Calculated properties

crystal  symmetry  case  method  remark  σ_n (direct multiphonon, 300 K, q = 0) [cm²]
3C-SiC  F-43m  B on Si's site, net spin 1 μB at charge 0 and 0 μB at charge -1  HISS + one-dimensional multiphonon theory with HSE06 coupling  the carrier changes its orbital on the way; such values missed their lab check badly, and real capture can be far faster  6.7e-17